Computed values

We ran PBEsol + Landauer transport on the Ti-doped Σ7 (321)[-111] symmetric tilt grain boundary of bcc Mo (sitting substitutionally on Mo positions, solute excess counted as 2.69 solute atoms per nm²) (remark: the same calculation in r2SCAN missed its lab check on pure metals' clean boundaries; the solute hardly binds there; the solute's site lies off the boundary plane; may not be converged) and found that its added area-specific resistance vs. the undoped boundary is 0.094 fΩ m², its RA is 0.833 fΩ m², its electron reflection coefficient R (mean) is 50.6 % and its area-normalised Landauer conductance, G/A is 0.6082 ×10¹⁵ S/m².
We ran PBEsol + Landauer transport on tantalum at a coherent Σ3 (111)[1-10] twin boundary in face-centered cubic copper (sitting substitutionally on Cu positions, solute excess counted as 3.01 solute atoms per nm²) (remark: the same calculation in r2SCAN missed its lab check on pure metals' clean boundaries; the solute hardly binds there; the solute's site lies off the boundary plane; may not be converged) and found that its added area-specific resistance vs. the undoped boundary is 0.742 fΩ m², its RA is 0.769 fΩ m², its electron reflection coefficient R (mean) is 46.1 % and its area-normalised Landauer conductance, G/A is 0.6004 ×10¹⁵ S/m².
When Ta guest atoms at the symmetric (10-11)[1-210] tilt boundary of hcp Ru (sitting substitutionally on Ru positions, solute excess counted as 7.6 solute atoms per nm²) is calculated with PBEsol + Landauer transport (remark: the same calculation in r2SCAN missed its lab check on pure metals' clean boundaries; may not be converged), the added area-specific resistance vs. the undoped boundary is 0.422 fΩ m², the RA is 0.705 fΩ m², the electron reflection coefficient R (mean) is 53.3 % and the area-normalised Landauer conductance, G/A is 0.7558 ×10¹⁵ S/m².
When W substituting for Ni at the Σ3 (112)[1-10] symmetric tilt grain boundary in CsCl-type NiAl (4.98 solute atoms per nm²) is calculated with LAK + Landauer transport (remark: the same calculation in r2SCAN missed its lab check on pure metals' clean boundaries; may not be converged), the added area-specific resistance vs. the undoped boundary is 0.856 fΩ m², the RA is 1.16 fΩ m², the electron reflection coefficient R (mean) is 54.9 % and the area-normalised Landauer conductance, G/A is 0.4721 ×10¹⁵ S/m².
When sulfur at a coherent Σ3 (111)[1-10] twin boundary in face-centered cubic rhodium (sitting substitutionally on Rh positions, solute excess counted as 5.33 solute atoms per nm²) is calculated with LAK + Landauer transport (remark: the same calculation in r2SCAN missed its lab check on pure metals' clean boundaries; may not be converged), the added area-specific resistance vs. the undoped boundary is 0.395 fΩ m², the RA is 0.462 fΩ m², the electron reflection coefficient R (mean) is 50.8 % and the area-normalised Landauer conductance, G/A is 1.098 ×10¹⁵ S/m².
We ran r2SCAN + Landauer transport on substitutional Co on Ru sites at the Σ3 (112)[1-10] STGB in CsCl-structured RuAl (solute coverage 1.15 atoms/nm²) (remark: this method missed its lab check on pure metals' clean boundaries; the functionals differ widely on the added resistance; what a magnetic solute adds depends strongly on the functional; the functionals differ on the solute's moment; may not be converged) and found that its added area-specific resistance vs. the undoped boundary is 0.151 fΩ m², its RA is 0.807 fΩ m², its electron reflection coefficient R (mean) is 52.4 % and its area-normalised Landauer conductance, G/A is 0.6493 ×10¹⁵ S/m².
When Cl at the Σ9 (221)[1-10] symmetric tilt grain boundary in fcc Ir (substituting for Ir, 1.13 solute atoms per nm²) is calculated with PBEsol + SOC + Landauer transport (remark: the same calculation in r2SCAN missed its lab check on pure metals' clean boundaries; may not be converged), the added area-specific resistance vs. the undoped boundary is 0.032 fΩ m², the RA is 0.704 fΩ m², the electron reflection coefficient R (mean) is 56.9 % and the area-normalised Landauer conductance, G/A is 0.8076 ×10¹⁵ S/m².
When Ru on the Ni site at the (110) twin boundary in MnP-type NiSi (solute coverage 2.94 atoms/nm²) is calculated with r2SCAN + Landauer transport (remark: this method missed its lab check on pure metals' clean boundaries; may not be converged), the added area-specific resistance vs. the undoped boundary is 0.59 fΩ m², the RA is 1.76 fΩ m², the electron reflection coefficient R (mean) is 51.6 % and the area-normalised Landauer conductance, G/A is 0.2930 ×10¹⁵ S/m².
We ran PBEsol + Landauer transport on Ta occupying Ti sites at the (011) twin plane in C54 TiSi2 (areal solute density 3.53 atoms/nm², lattice parameters ordered a < b < c) (remark: the same calculation in r2SCAN missed its lab check on pure metals' clean boundaries; the solute hardly binds there; the solute's site lies off the boundary plane; may not be converged) and found that its added area-specific resistance vs. the undoped boundary is 0.264 fΩ m², its RA is 1.05 fΩ m², its electron reflection coefficient R (mean) is 39.0 % and its area-normalised Landauer conductance, G/A is 0.3727 ×10¹⁵ S/m².